| crystal | case | theory | remark | ¹²⁵Te principal hyperfine coupling of smallest magnitude [MHz] | ¹²⁵Te Ayy (principal hyperfine value intermediate in magnitude) [MHz] | ¹²⁵Te hyperfine coupling, principal component largest in absolute value [MHz] |
|---|---|---|---|---|---|---|
| GaP | Te_{P}–Si_{Ga} pair, charge +1, spin 1/2, about C3v symmetry, nucleus: Te with 3 Ga at 2.64 Å and 1 Si at 2.87 Å, part of the defect, 2.87 Å from the atom with the most spin | HSE06 | this charge is never the stable one; the isotropic part lacks core polarization; in a test radical the isotropic part was over 25% off the all-electron value | -1182 | -1182 | -1263 |